Calculated properties

GGA-PBEsol gives Al5Cu2NiCo2 in P4mm, tetragonal (-0.75% equibiaxial strain in (001)) a density of states within about 0.2 eV of the Fermi level of 0.380 states/eV per atom, a spin polarisation near the Fermi level of 11.95 %, a largest spin moment on one atom of 0.383 μB, an energy relative to the unstrained cell of 1.029 meV/atom and a mean in-plane stress, positive in tension of -1.642 GPa.
GGA-PBEsol gives In4N2PAs in Pm a density of states within about 0.2 eV of the Fermi level of 0.158 states/eV per atom.
WC predicts that W3TiCN3 in P3m1, trigonal has a density of states within about 0.2 eV of the Fermi level of 0.441 states/eV per atom.
GGA-PBE gives a 2D slab of WTaS4 (uniaxially strained in-plane by +0.75%, normal to a shortest lattice vector) a density of states within about 0.2 eV of the Fermi level of 0.404 states/eV per atom, an energy relative to the unstrained cell of 0.618 meV/atom and a uniaxial stress, positive in tension of 0.925 N/m.
GGA-PBEsol predicts that LaMnAu2 in P4/mmm has a density of states within about 0.2 eV of the Fermi level of 0.652 states/eV per atom, a mean Fermi velocity of 4.425 10⁵ m/s, a spin polarisation near the Fermi level of -23.23 % and a largest spin moment on one atom of 3.921 μB.
LDA+SOC predicts that 1T-TaS2 in P-3m1 has a density of states within about 0.2 eV of the Fermi level of 0.489 states/eV per atom and a mean Fermi velocity of 5.380 10⁵ m/s.
GGA-PBE predicts that NiB in Pnma, orthorhombic has a density of states within about 0.2 eV of the Fermi level of 0.395 states/eV per atom.
GGA-PBE predicts that fcc Cu has a density of states within about 0.2 eV of the Fermi level of 0.300 states/eV per atom and a mean Fermi velocity of 10.88 10⁵ m/s.
LAK gives NbTaN2 in P-6m2, hexagonal (+1% equibiaxial strain in (0001)) a density of states within about 0.2 eV of the Fermi level of 0.166 states/eV per atom and a mean Fermi velocity of 4.353 10⁵ m/s.
MS2 predicts that NiCoGeSi in Pmm2, orthorhombic has a density of states within about 0.2 eV of the Fermi level of 0.498 states/eV per atom and a mean Fermi velocity of 3.499 10⁵ m/s.
r²SCAN gives CaF2-type CoSi2 a density of states within about 0.2 eV of the Fermi level of 0.321 states/eV per atom and a mean Fermi velocity of 7.872 10⁵ m/s.
rVV10 predicts that NbTa2HfC4 in R3m, rhombohedral has a density of states within about 0.2 eV of the Fermi level of 0.289 states/eV per atom.